Computed values

| Crystal | Symmetry | Method | net spin moment [μ_B/atom] |
|---|---|---|---|
| La2Si2As2P3H | P21, No. 4 | PBEsol | 0.00 |